1. BaPt$_2$Zn$_2$ (I4/mmm): r2SCAN interband ε$_2$ at 3 eV 13, interband ε$_2$ at 5 eV 4.9
2. V$_4$AuGeC$_2$ (P$\bar{6}$m2): r2SCAN interband ε$_2$ at 0.5 eV 49, interband ε$_2$ at 0.75 eV 53, interband ε$_2$ at 1 eV 51, interband ε$_2$ at 1.25 eV 45, interband ε$_2$ at 1.5 eV 29, interband ε$_2$ at 2 eV 23
3. LiNdSn (P63mc): r2SCAN interband ε$_2$ at 0.5 eV 15, interband ε$_2$ at 0.75 eV 19, interband ε$_2$ at 1 eV 18, interband ε$_2$ at 1.25 eV 18, interband ε$_2$ at 1.5 eV 18, interband ε$_2$ at 2 eV 18
4. Mg2GaAl3 (R-3m): r2SCAN interband ε$_2$ at 3 eV 8.9, interband ε$_2$ at 5 eV 1.9
5. RhPt6Cu5 (Immm): r2SCAN interband ε$_2$ at 0.5 eV 188, interband ε$_2$ at 0.75 eV 112, interband ε$_2$ at 1 eV 67, interband ε$_2$ at 1.25 eV 46, interband ε$_2$ at 1.5 eV 34, interband ε$_2$ at 2 eV 20
6. Ti$_4$GaSnC$_2$ (P$\bar{6}$m2): r2SCAN interband ε$_2$ at 3 eV 16, interband ε$_2$ at 5 eV 12
7. Ca$_2$Pd$_5$Ga$_5$ (Pmmm): r2SCAN interband ε$_2$ at 0.5 eV 110, interband ε$_2$ at 0.75 eV 64, interband ε$_2$ at 1 eV 33, interband ε$_2$ at 1.25 eV 19, interband ε$_2$ at 1.5 eV 12, interband ε$_2$ at 2 eV 9.2
8. Zr3PN6 (Cmc21): r2SCAN interband ε$_2$ at 3 eV 1.5, interband ε$_2$ at 5 eV 6.2
9. Y3Mg3PtZn2 (P-62m): r2SCAN interband ε$_2$ at 0.5 eV 59, interband ε$_2$ at 0.75 eV 45, interband ε$_2$ at 1 eV 31, interband ε$_2$ at 1.25 eV 25, interband ε$_2$ at 1.5 eV 22, interband ε$_2$ at 2 eV 16
10. HfCuGe (I4/mmm): r2SCAN interband ε$_2$ at 0.5 eV 27, interband ε$_2$ at 0.75 eV 24, interband ε$_2$ at 1 eV 17, interband ε$_2$ at 1.25 eV 16, interband ε$_2$ at 1.5 eV 16, interband ε$_2$ at 2 eV 19
11. La$_4$CS$_3$ (P2/c): r2SCAN interband ε$_2$ at 3 eV 3.1, interband ε$_2$ at 5 eV 5.4
12. Sr$_2$PdSi$_3$ (Fmmm): r2SCAN interband ε$_2$ at 3 eV 10, interband ε$_2$ at 5 eV 5.7
13. Ti$_2$NbIn (P4/mmm): r2SCAN interband ε$_2$ at 3 eV 18, interband ε$_2$ at 5 eV 13
14. LaCuSi3 (I4mm): r2SCAN interband ε$_2$ at 0.5 eV 43, interband ε$_2$ at 0.75 eV 42, interband ε$_2$ at 1 eV 38, interband ε$_2$ at 1.25 eV 36, interband ε$_2$ at 1.5 eV 31, interband ε$_2$ at 2 eV 30
15. padmaite (BiPdSe): r2SCAN interband ε$_2$ at 0.5 eV 72, interband ε$_2$ at 0.75 eV 40, interband ε$_2$ at 1 eV 22, interband ε$_2$ at 1.25 eV 21, interband ε$_2$ at 1.5 eV 25, interband ε$_2$ at 2 eV 19
16. Mn3Zn (P4/mmm): r2SCAN interband ε$_2$ at 3 eV 10, interband ε$_2$ at 5 eV 9.1